Computed values

At the HSE06+D3 level, HgF [I4/mmm] (at 8 GPa) (remark: without LO-TO splitting) shows an ω_max(Γ) of 339 1/cm.
According to PET-MAD-S 1.6 (machine-learned potential), tetragonal Th4N4BrF3 [I4mm, #107] has a formation energy per atom of -2.79 eV/atom.